Computed values

We ran DFT-HSE06 on a (001)-oriented surface of RbSrCl3 (rubidium strontium chloride) (Pnma, no. 62) (7.6 Å thick film) and found that its electron affinity (EA) is 1.7 eV.
When a thin film exposing the (001) face of Ni8Ga2Sb (nickel gallium antimonide) (≈11-Å-thick layer, indices in the ordered crystal's lattice basis) is calculated with DFT-PBEsol, the mean density of states in a window of roughly ±0.2 eV centred on EF is 0.908 states/eV per atom.